DFT results

[HSE06 on r2SCAN+rVV10 geometries] free-standing TiO2 in the rutile structure (P42/mnm, (100) slab, thickness = 2 cation layers), pristine surface (remark: not checked against measurements; the film left that phase as it relaxed, and what it became depends on the search; these methods wrongly put other TiO2 phases below rutile): energy relative to bulk rutile (P42/mnm) = 584.1 meV per cation